Calculated properties

According to hybrid DFT (HSE06), SnPtSe4 (C2/m) has a calculated smallest direct gap of 1.625 eV and a median optical transition energy of 3.701 eV.